r2SCAN meta-GGA predicts that the Σ13 (431)[-111] symmetric tilt grain boundary in fluorite NiSi2 has a shortest Ni-Ni contact of 2.72 Å, a min. Ni-Si interatomic distance, d_min of 2.20 Å and a shortest Si-Si contact of 2.30 Å.